DFT results

Calculations on Ag3GeF6 (Pnnm) with r2SCAN meta-GGA yield a bulk resistivity times mean free path along the axis where the product is largest of 49.1 ×10⁻¹⁶ Ω m². With r2SCAN+rVV10, we obtain for Ba$_{6}$S$_{2}$I$_{3}$Br (C2/m, No. 12) a bulk resistivity times mean free path along the axis where the product is largest of 37.9 ×10⁻¹⁶ Ω m². With r2SCAN meta-GGA, we obtain for TiMnSn (P6$_{3}$/mmc, No. 194) a bulk resistivity times mean free path along the axis where the product is largest of 17.7 ×10⁻¹⁶ Ω m² and a transport spin polarisation of 34 %. With r2SCAN meta-GGA, we obtain for La$_{2}$Ni$_{9}$Al$_{16}$ (Immm, No. 71) a bulk resistivity times mean free path along the axis where the product is largest of 47.5 ×10⁻¹⁶ Ω m². With r2SCAN meta-GGA, we obtain for CuSc$_{5}$S$_{4}$ (C2/m, No. 12) a bulk resistivity times mean free path along the axis where the product is largest of 32.8 ×10⁻¹⁶ Ω m². With r2SCAN meta-GGA, we obtain for VMo$_{15}$ (Cmmm, No. 65) a bulk resistivity times mean free path along the axis where the product is largest of 7.54 ×10⁻¹⁶ Ω m². With r2SCAN meta-GGA, we obtain for Ca$_{2}$MgAu$_{3}$Ge$_{4}$ (P$\bar{4}$m2, No. 115) a bulk resistivity times mean free path along the axis where the product is largest of 31.3 ×10⁻¹⁶ Ω m². Calculations on MgHfPd$_{2}$Cu$_{2}$Al$_{2}$ (P$\bar{4}$m2, No. 115) with r2SCAN meta-GGA yield a bulk resistivity times mean free path along the axis where the product is largest of 15.4 ×10⁻¹⁶ Ω m². Calculations on BaMg$_{5}$In$_{7}$ (Imm2, No. 44) with r2SCAN meta-GGA yield a bulk resistivity times mean free path along the axis where the product is largest of 19.8 ×10⁻¹⁶ Ω m². With r2SCAN+rVV10, we obtain for SbAs$_{2}$Se$_{6}$ (C2/c, No. 15) a bulk resistivity times mean free path along the axis where the product is largest of 91.1 ×10⁻¹⁶ Ω m². Calculations on MgMn$_{3}$Ru$_{3}$As$_{4}$ (P$\bar{6}$m2, No. 187) with r2SCAN meta-GGA yield a bulk resistivity times mean free path along the axis where the product is largest of 45.4 ×10⁻¹⁶ Ω m² and a transport spin polarisation of 1 %. Calculations on ZrCo$_{6}$Al$_{5}$ (Cmmm, No. 65) with r2SCAN meta-GGA yield a bulk resistivity times mean free path along the axis where the product is largest of 51.9 ×10⁻¹⁶ Ω m². Calculations on LaYZr$_{2}$ (P4mm, No. 99) with r2SCAN meta-GGA yield a bulk resistivity times mean free path along the axis where the product is largest of 21.8 ×10⁻¹⁶ Ω m². Calculations on Er5Ru19P12 (P-62m) with r2SCAN meta-GGA yield a bulk resistivity times mean free path along the axis where the product is largest of 67.6 ×10⁻¹⁶ Ω m². Calculations on WNi$_{3}$Rh (P2$_{1}$/m, No. 11) with r2SCAN meta-GGA yield a bulk resistivity times mean free path along the axis where the product is largest of 26.8 ×10⁻¹⁶ Ω m². With r2SCAN meta-GGA, we obtain for Fe$_{3}$Ir$_{3}$Si$_{2}$ (R3m, No. 160) a bulk resistivity times mean free path along the axis where the product is largest of 24.3 ×10⁻¹⁶ Ω m² and a transport spin polarisation of 87 %.